{"formula": "gas-phase ion-pair formation e⁻ + Ru(Me-amd)(CO) → Ru(CO)⁺ + Me-amd⁻ + e⁻", "case": "Me-amd: N,N'-dimethylacetamidinato", "xc": "r2SCAN-D4//ωB97X-D3(BJ)", "remark": "not checked against measurements", "thermodynamic energy threshold E_thr at 0 K [eV]": 9.59}